Calculated properties

* an O vacancy with added N near the interface of amorphous HfO2 on amorphous SiO2, 2.0 Å into the amorphous HfO2 from interface 1: HSE06 hybrid DFT (remark: one site in one model; includes a wider rearrangement of the stack; this method missed its lab check) transition level above valence band of amorphous HfO2 (+3/-1) 1.53 eV
* O_i point defect near the interface of a-HfO2 on a-Al2O3, 4.4 Å into the amorphous HfO2 from interface 2, bonded to 1 Hf + 2 O at charge +2, bonded to 3 Hf at charge -2: HISS (remark: one site in one model; not converged with the cell's size; the same calculation in HSE06 missed its lab check) transition level above valence band of amorphous HfO2 (0/-2) 1.75 eV